{"compound": "orthorhombic BaTiO3", "system": "(100) surface plane, terminated by a half layer of BaO over TiO2", "method": "r2SCAN", "filled surface-state position with respect to the VB maximum [eV]": 0.10, "average surface stress (f_xx + f_yy)/2 (positive in tension) [N/m]": 1.3}
{"compound": "chalcopyrite CuBS2", "system": "(103) surface plane, terminated by S over B, from the bulk band edges", "method": "r2SCAN", "CBM depth below vacuum [eV]": 4.19}
{"compound": "Fe5Ga2Si", "space_group": "I4/mmm", "system": "(101) surface, ending in half a plane of Fe over half a plane of Si, half a plane of Fe and Ga", "method": "r2SCAN", "E_surf [J m-2]": 1.79}
{"compound": "SrBr2", "space_group": "Pnma", "system": "(100) surface, ending in Br over Br and Sr, from the bulk band edges", "method": "r2SCAN+rVV10", "ionization energy [eV]": 7.05}